{"formula": "Cu2GeS3", "sg": "Imm2", "case": "-2.25% uniaxial strain along [010], other dimensions held", "xc": "DFT (PBEsol)", "density of states within about 0.2 eV of the Fermi level [states/eV per atom]": 0.102, "energy relative to the unstrained cell [meV/atom]": 4.342, "uniaxial stress, positive in tension [GPa]": -3.470}
{"formula": "AgNi2Cr", "sg": "P4/mmm", "xc": "hybrid DFT (HSE06)", "density of states within about 0.2 eV of the Fermi level [states/eV per atom]": 0.532, "mean Fermi velocity [10⁵ m/s]": 4.248}